| Crystal | Symmetry | Case | Method | Result |
|---|---|---|---|---|
| KPtSr2YZn3 | P3m1, #156 | - | r²SCAN+rVV10 | calculated Eg 0.00 eV |
| BiO36Pb17Ti6 | Cm, #8 | - | r²SCAN+rVV10 | mean atomic volume 15.3 A^3/atom |
| Be2SiTa3(010) slab | Fddd, #70 | - | r2SCAN | γ_surf 2.83 J/m^2 |
| N3Pd2Ti4 | P-3m1, #164 | - | r2SCAN | ρ_calc 7.13 g/cm3; ΔE vs. competing phases 59 meV atom⁻¹; cohesive energy 6.06 eV/atom; electronic density of states at the Fermi level N(EF) 0.46 per eV per atom |
| Cu7NiO8 | P4/mmm, #123 | - | r²SCAN+U | ΔHf -0.76 eV/atom |
| Cs2Ge3Pt4Si | Amm2, #38 | - | r2SCAN | G 18 GPa; E-modulus 48 GPa |
| HfLaN2 | R-3m, #166 | dilute O impurity | r2SCAN | E_sol(O_N) -6.29 eV; ΔH_sol(O on N site) at saturation 0.23 eV; misfit volume of substitutional oxygen on the nitrogen sublattice -2.8 Å3 |
| Fe2Rh3Zn | P-3m1 | - | r2SCAN | net magnetic moment μ 1.51 μB per atom |
| Sr2Sc2O5 | Ima2 | - | HSE06 | calculated min. direct gap 4.75 eV; bandgap calculated with spin–orbit coupling (SOC) 4.75 eV; ρ_calc 4.29 g/cm3; ΔE vs. competing phases 23 meV atom⁻¹ |
| NaPd7 | P63/mmc | - | r2SCAN | calculated Eg 0.00 eV |
| gamma-LiFeO2 | I41/amd | - | r²SCAN+U | mean atomic volume 8.9 A^3/atom |
| BiGe3Rh4 | R3, #146 | - | r²SCAN+rVV10 | G 30 GPa; E-modulus 82 GPa |
| Bi2Ge2S5 | P-3m1 | - | r²SCAN+rVV10 | bulk modulus K 42 GPa |
| Cs3TlNi2Te3S | P21 | - | r2SCAN | ΔHf -0.71 eV/atom |
| Al2(B3O7)(OH) | Pnma | - | r2SCAN | G 23 GPa; E-modulus 58 GPa |
| GaO5SiV | Pnma, #62 | - | HSE06 | mean atomic volume 11.5 A^3/atom |
| AlCu2Li2 | R-3m, #166 | - | r2SCAN | ΔHf -0.14 eV/atom |
| AsBaLaMgO6 | F-43m, #216 | - | r2SCAN | ΔHf -2.75 eV/atom |
| Ba2O6SbSm(111) slab | Fm-3m, #225 | - | r2SCAN | γ_surf 1.54 J/m^2 |
| LiZn2InSeS3 | Pmn21 | - | r²SCAN+rVV10 | ρ_calc 4.12 g/cm3; ΔE vs. competing phases 15 meV atom⁻¹; cohesive energy 3.45 eV/atom |
| Ge4Ho3Ir4Si6Sr2 | P4/mbm, #127 | face: (0 0 1) | r2SCAN | A({001})/A_total from the Wulff construction 3 % |
| LiY7Ni7TiF40 | P1 | - | HSE06 | mean atomic volume 14.1 A^3/atom |
| antiperovskite AlLa3N | Pm-3m, #221 | - | r2SCAN | ΔHf -0.88 eV/atom |
| InNb3O6 | P-62m, #189 | - | r²SCAN+rVV10 | ΔHf -2.34 eV/atom |
| TiFeSb | Pnma | - | r2SCAN | ΔHf -0.27 eV/atom |
| Cs20RhAs3S16F8 | Amm2 | - | HSEsol | calculated Eg 1.94 eV |
| NaCd2GaTe4 | Pmn21 | - | r2SCAN | ΔHf -0.63 eV/atom |
| FK2(10-13) slab | P63/mmc, #194 | - | r2SCAN | γ_surf 0.10 J/m^2 |
| BeNiTa | P4/nmm, #129 | - | r2SCAN | G 83 GPa; E-modulus 218 GPa |
| B24Ga8Hf24In7 | P321, #150 | - | r2SCAN | mean atomic volume 14.6 A^3/atom |
| As4Be2GeSi | Pc, #7 | - | DD-r²SCANH with spin-orbit coupling | DD-r2SCANH minimum direct gap minus fundamental gap 0.11 eV |
| NiRhV(015) slab | Imm2, #44 | - | r2SCAN | γ_surf 2.54 J/m^2 |